Calculated properties

PBE predicts that Ge4Si3Sn [P-43m] has a bulk modulus B of 64 GPa.